Calculated properties

SiAsH6F in R3m, no. 160 by HSE06+D3 → volume 15.2 Å³/atom
C6H6N2OTe2 in P2_1, no. 4 by rVV10 → shear modulus (Hill average) 4.77 GPa, Young's modulus (Hill average) 13.07 GPa, Poisson's ratio (Hill average) 0.370
Ce2Au2O2TeS in Imma, no. 74 by PBEsol → largest spin moment on one atom 0.398 μB
NiAgPd2Au2 in P3m1, no. 156 by MACE-MPA-0 (machine-learned potential) → elastic constant C11 210.7 GPa, elastic constant C12 110.4 GPa, elastic constant C13 76.43 GPa, elastic constant C33 239.8 GPa, elastic constant C44 22.34 GPa
Fe5Co6Ga in Cmmm, no. 65 by PBEsol → energy of formation -0.09 eV/atom
C7H5P in Pc, no. 7, pressure: 1.5 GPa by HSE06+D3 → longest distance from C to its first shell of neighbours 1.424 Å, change in volume -12.67 %
Ta5Pt in C2/m, no. 12 by HSE06 → volume 17.4 Å³/atom
SbSeI in P63mc by HSE06+D3 → elastic constant C33 18.52 GPa, elastic constant C44 4.46 GPa, Poisson's ratio (Hill average) 0.282